{"compound": "α-cristobalite SiO2(101) with 4.9 single silanols per nm²", "system": "band of the O-H stretch of hydrogen-bonded OH bonded to Si (one mode per cell) at the reacting site after the step O-SiMe3* + ZrCl4 → O-ZrCl3* + SiMe3Cl (earlier: SiMe3(NMe2) binds at O-H and loses NMe2 as HNMe2), 1.6 nm² cell", "method": "PBEsol", "remark": "the product may have lower forms", "average length of the stretching bonds [Å]": 0.986}